Calculated properties

Task: estimate the ωB97X-D3(BJ) result for gaseous Sc(OH)(OiPr)2⁺ (doublet, cation of: hydroxodiisopropoxoscandium).
Answer: lowest Hirshfeld spin population on one isopropoxo ligand 0.02 and highest Hirshfeld spin population on one isopropoxo ligand 0.97